Computed values

With LDA, we obtain for orthorhombic PSF₃ (space group Pmn2₁) (at 8 GPa) a calculated smallest direct gap of 4.787 eV.